Calculated properties

At the r²SCAN level, an O atom (neighbours In at 2.01 Å (which has 6 O), In at 2.10 Å (5 O), In at 2.14 Å (6 O)) in In2O3 in the amorphous phase (quenched structure 5, no defects) (remark: not checked against measurements; a learned potential made the glass) shows an initial-state oxygen 1s core-electron binding energy minus its mean value in the film without defects of -0.23 eV.
At the r²SCAN level, an O atom (bonded to 1 In and 3 Zn; 3.32 Å from the defect) at interstitial H (charge +1; as a hydroxyl; nearest metals Zn at 2.4 Å, Ga at 2.5 Å, In at 2.7 Å, In at 2.7 Å and In at 3.0 Å) in amorphous multicomponent oxide with In, Ga and Zn cations in a mole ratio of 5:1:6 (remark: not checked against measurements; a learned potential made the glass; includes a lasting rearrangement of the glass; without the cell's charged background, about 0.2 eV higher per unit of positive charge; with the core hole its sign may differ) shows an initial-state oxygen 1s core-electron binding energy minus its mean value in the film without defects of 0.76 eV and an initial-state O 1s core-level binding energy shift relative to the same atom in the defect-free structure of -0.04 eV.
At the r²SCAN level, an O atom (bonded to 4 Zn; 3.33 Å from the defect) at an O vacancy (charge 0; the missing O was bonded to 4 Zn; nearest metals Zn at 1.6 Å, Zn at 1.7 Å, Zn at 1.8 Å, Zn at 1.8 Å and Ga at 3.5 Å) in amorphous multicomponent oxide with In, Ga and Zn cations in a mole ratio of 1:1:4 (remark: not checked against measurements; a learned potential made the glass; with the core hole its sign may differ) shows an initial-state oxygen 1s core-electron binding energy minus its mean value in the film without defects of 0.01 eV and an initial-state O 1s core-level binding energy shift relative to the same atom in the defect-free structure of -0.05 eV.
According to r²SCAN, an O atom (bonded to 2 Ga and 2 Zn; to 1 Ga and 3 Zn without the defect; 3.64 Å from the defect) at an O vacancy (charge 0; the missing O was bonded to 1 Ga and 3 Zn; nearest metals Zn at 1.4 Å, Zn at 1.8 Å, Zn at 1.8 Å, Ga at 3.2 Å and Zn at 3.2 Å) in Ga-Zn-O in the amorphous phase (Ga:Zn at. ratio 1:2) (remark: not checked against measurements; a learned potential made the glass; includes a lasting rearrangement of the glass; with the core hole its sign may differ) has an initial-state oxygen 1s core-electron binding energy minus its mean value in the film without defects of -0.05 eV and an initial-state O 1s core-level binding energy shift relative to the same atom in the defect-free structure of -0.09 eV.